Computed values

Task: estimate the r²SCAN+U+rVV10 result for CsMoH2Br8 in P-1.
Answer: me* (DOS) 0.93 m_0, effective density of states in the conduction band at 300 K 2.2e+19 cm⁻³, splitting between the lowest CB and the next like-spin CB 0.22 eV, ΔE from CBM to opposite-spin CBM 1.40 eV, effective mass of a hole (m*h) 2.6 m_0 and hole DOS mass mdh 3.0 m_0